| formula | system | functional | remark | substitutional energy [eV] |
|---|---|---|---|---|
| D03 Fe3Al | tantalum incorporated on the iron sublattice (next to 8 Fe), 1 in 24 | r²SCAN+rVV10 | doubtful: it includes the strain energy of another functional's geometry | 0.4 |